PBEsol predicts that titanium monosilicide (Cmcm, No. 63) (remark: doubtful: it relaxed to a cell whose proportions differ from the given one's by over 8%) has a DOS near E$_F$ (about ±0.4 eV) of 0.459 states/eV per atom and a Γ-point frequency of the computational cell's topmost phonon branch of 464.8 1/cm.
HSE12s gives Ta5Pt (Cmmm) a volume per atom of 17.4 Å³/atom.
HSE06 gives BaCaBiTaO$_6$ (Cm, No. 8) (with the lattice vectors of BaSrBiTaO$_6$) a lowest zone-center optical phonon frequency (negative if imaginary) of -60.32 1/cm.
MACE-MPA-0 (machine-learned potential) gives ZnGe$_4$O$_9$ (C2, No. 5) (remark: without LO-TO splitting) a highest phonon wavenumber at q = 0 (without LO–TO splitting) of 870 1/cm.
MS-B86bl gives RbSrSbCl6 (P312) an effective mass of electrons of 1.86 m0.
HSE06 predicts that ordered ScTe$_{1.75}$Se$_{0.25}$ (Cm, No. 8) has a calculated bandgap energy of 0.00 eV.
PET-OMAD-S (machine-learned potential) gives intermetallic Ba$_2$PtZn (Amm2, No. 38) a lowest zone-center optical phonon frequency (negative if imaginary) of 50.18 1/cm.
r2SCAN+SOC predicts that Ag$_2$ZnSe$_4$ (silver zinc selenide) (I4$_1$/a, No. 88) has a formation enthalpy of -0.08 eV/atom.
r2SCAN predicts that ordered Hg$_{0.75}$Zn$_{0.25}$Se (R3m, No. 160) (+2% equibiaxial strain in (11$\bar{2}$0)) has a strain energy E$_s$ of 5.604 meV atom⁻¹ and a direction-averaged in-plane stress σ$_{ip}$ (positive for tension) of 1.615 GPa.
PBEsol predicts that La$_3$ScO (lanthanum scandium oxide) (Pm$\bar{3}$m, No. 221) has a lowest zone-center optical phonon frequency (negative if imaginary) of 84.98 1/cm, an electron-phonon coupling parameter of 0.443 and an electronic MFP λ$_e$ (T = 300 K) of 5.385 nm.
r2SCAN gives TiRu$_2$MoN$_4$ (titanium ruthenium molybdenum nitride) (P3m1, No. 156) (remark: without LO-TO splitting) a highest phonon wavenumber at q = 0 (without LO–TO splitting) of 628 1/cm.
MS2 predicts that HfMo$_2$N (hafnium molybdenum nitride) (Cmmm, No. 65) (remark: doubtful: it includes the strain energy of another functional's geometry) has a formation enthalpy of -0.43 eV/atom.
HSE06 gives Sc$_4$S$_7$O (Cm, No. 8) a calculated bandgap energy of 2.16 eV.
rMS-RPBEl gives Pt2CuZn (Pmm2) a formation enthalpy of -0.28 eV/atom.
PET-OMat-S (machine-learned potential) predicts that NiSnSb (F-43m) has a volume per atom of 21.3 Å³/atom.
PET-OMat-S (machine-learned potential) gives intermetallic MoRuNi$_2$ (I4/mmm, No. 139) a volume per atom of 12.7 Å³/atom.
r2SCAN gives CdHg$_2$ZnTe$_3$S (Cm, No. 8) a formation enthalpy of -0.39 eV/atom.
PBEsol gives ordered Sr$_{0.25}$Ca$_{0.75}$S (Cmmm, No. 65) a lowest zone-center optical phonon frequency (negative if imaginary) of 105.9 1/cm, an average high-frequency dielectric constant of 5.128 and a mean long-wavelength refractive index of 2.264.
PET-MAD-S 1.6+D3(BJ) (machine-learned potential) gives Ta3Nb3As3Sb2P (C2) (-0.75% biaxial strain in the (001) plane) a volume per atom of 17.9 Å³/atom.
r2SCAN-L predicts that intermetallic HfTiZnIn (P4mm, No. 99) has a volume per atom of 18.5 Å³/atom.
PET-OMAD-S (machine-learned potential) gives KCuS (potassium copper sulfide) (Pnma, No. 62) a formation enthalpy of -0.73 eV/atom.
Tersoff (force field) gives Ge3Si (R3m) a volume per atom of 21.9 Å³/atom.
PET-OMat-S+D3(BJ) (machine-learned potential) gives Al$_3$PAsSb (Cm, No. 8) (+2.25% [010]/[001] shear strain) (remark: without LO-TO splitting) a highest phonon wavenumber at q = 0 (without LO–TO splitting) of 423 1/cm.
PBEsol gives InB4P4Sb (I-4) a v$_t$ (polycrystal) of 4.628 km/s and an elastic Debye temperature θ$_D$ of 619.0 K.